First-principles data

* Hf2Co3Zn [R-3m]: r²SCAN colour CIELAB (L*) 80, colour CIELAB (a*) 1, colour CIELAB (b*) 0.00, colour CIELAB (C*) 1
* NbPt6Al [P4/mmm]: r²SCAN states at the Fermi level per eV per atom of its element (Nb 4d) 0.21, states at the Fermi level per eV per atom of its element (Pt 5d) 0.22, states at the Fermi level per eV per atom of its element (Al 3p) 0.11
* CsMoO2(PO4) [Fddd]: r²SCAN electrons per atom (filled shells, Cs 5p) 6.0, band centre from the valence band top (filled shells, Cs 5p) -5.55 eV, electrons per atom (filled shells, Mo 4d) 3.4, band centre from the valence band top (filled shells, Mo 4d) -4.00 eV, electrons per atom (filled shells, P 3p) 1.0, band centre from the valence band top (filled shells, P 3p) -4.98 eV
* Pb₂Cm₂O₇ [Fd3̄m]: r²SCAN nearest neighbours (Pb–O) 2.17 Å, nearest neighbours (Cm–O) 2.35 Å